Computed values

## free-standing (10-10) film of hexagonal La2O3, space group P-3m1, 4 cation layers thick, 2×1 slab supercell, top and bottom each binding 5 H2O per 48 Å² cell, (hkl) in the 3.9 × 3.9 × 6.1 Å setting
PBEsol on r²SCAN+rVV10 geometries results
remark: not checked against measurements
energy relative to the bulk hexagonal (P-3m1) phase and free H2O at 0 K: -360.5 meV per cation